Calculated properties

triclinic LiV3B2O12C2 [P-1, No. 2] was studied in DFT-r2SCAN, where its magnetic moment equals 0.3 Bohr magnetons per atom.

Within DFT-r2SCAN, tetragonal Cu2AgRbF6 [P4/nbm, No. 125] is found to have a V/N of 13 A^3/atom.

Within r2SCAN with spin-orbit coupling, tetragonal Pb9Cs4 [I4mm, No. 107] is found to have an overall single-axis fraction of the CBM spin texture (r2SCAN) of 50 % and a valley splitting at the valence band maximum (r2SCAN) of 0.000 meV.

thortveitite-type Cd2As2O7 [C2/m] was studied in DFT-PBE, where its calculated direct gap E_g^dir equals 2.02 eV.

cubic NiY [Pm-3m, No. 221] was studied in DFT-r2SCAN, where its B_0 equals 90 GPa.

orthorhombic Rh2ThSi [Cmcm, No. 63] was studied in DFT-r2SCAN, where its crystallographic density D_x equals 10.42 g/cm3, its atomization energy per atom equals 6.50 eV/atom and its density of states at the Fermi level equals 0.457 per eV per atom.

Within r2SCAN+rVV10, orthorhombic Pd2Se3 [Pmmn, No. 59] is found to have a formation energy per atom of -0.3 eV/atom.

tetragonal Fe2LaP2 [I4/mmm, No. 139] (no spin) was studied in DFT-r2SCAN, where its formation energy per atom equals -0.9 eV/atom.

Within r2SCAN+U, rhombohedral Fe3Na2F8 [R-3m, No. 166] (remark: the magnetic order is undecided) is found to have a largest atom-resolved magnetic moment of 3.50 μ_B, a saturation magnetisation μ_0M_s of 0.79 T and an energy advantage of parallel spin alignment over the best alternative arrangement of 0.0 meV per magnetic atom.

monoclinic NiCa2Ge6 [C2/m, No. 12] was studied in DFT-r2SCAN, where its calculated E_gap equals 0.0 eV.

tetragonal SnHgCs2Te4 [I-42m, No. 121] was studied in DFT-HSE06, where its calculated direct gap E_g^dir equals 1.89 eV.

Within r2SCAN+U, rhombohedral Fe2BaNaO6 [R-3m, No. 166] is found to have a magnetic moment of 0.4 Bohr magnetons per atom.

Within DFT-r2SCAN, SrSm2BeO5 [Ama2] is found to have a formation energy per atom of -3.4 eV/atom.

Within DFT-r2SCAN, CsNaCu6S4 [R3m] is found to have a V/N of 26 A^3/atom.

monoclinic NiCaC2 [Cc, No. 9] was studied in DFT-r2SCAN, where its magnetic moment equals 0.0 Bohr magnetons per atom.

Within DFT-PBE, tetragonal Pb9Rb4 [I4mm, No. 107] is found to have a crystallographic density D_x of 6.22 g/cm3, an E_hull (compound itself excluded from the hull) of 8 meV/atom and an atomization energy per atom of 2.44 eV/atom.